rhombohedral Al₃Ga₃WO₁₂ (R3) was studied in optB86b-vdW, where its harmonic mean of the directional hole effective masses equals 2.253 m0.
orthorhombic ZrTa₃Si₄ (Pmmm) was studied in r²SCAN, where its crystal density equals 9.541 g/cc, its nearest-neighbor distance averaged over all atoms equals 2.621 Å, its length of lattice vector a equals 3.597 Å, its lattice parameter b equals 3.794 Å, its c equals 9.520 Å and its average Zr-site bond length (12 nearest neighbors) equals 2.875 Å.
Within PBEsol, monoclinic CrMoB₈ (C2/m) is found to have a formation enthalpy of -0.26 eV atom⁻¹.
monoclinic Ca₂SnTeO₆ (C2/m) (+1.5% (001) biaxial strain, out-of-plane dimension fixed) was studied in PBE, where its nearest-neighbor distance averaged over all atoms equals 2.177 Å, its shortest Sn–X distance (X in the first shell) equals 2.115 Å and its longest Sn–neighbour distance in the first coordination sphere equals 2.150 Å.